Compound & Space group & Functional & B$_{0}$ [GPa] \\
\hline
AlIn$_{3}$ & Pm-3m & GGA-PBE & 40 \\
In$_{3}$PAsSb & P3m1 & GGA-PBEsol & 53 \\
MnCo$_{3}$B$_{4}$ & Pm & SevenNet-0 (machine-learned potential) & 294 \\
Ru$_{2}$GaAl & P4/mmm & PET-OMAD-S (machine-learned potential) & 207 \\
HgZn$_{2}$S$_{2}$Se & Imm2 & PET-OMAD-S (machine-learned potential) & 65 \\
PdNiGeSi & Pmn2$_{1}$ & MACE-MPA-0 (machine-learned potential) & 138 \\
TaNS & P4/nmm & r²SCAN & 222 \\
SnSi$_{11}$ & Cm & PET-OMAD-S (machine-learned potential) & 82 \\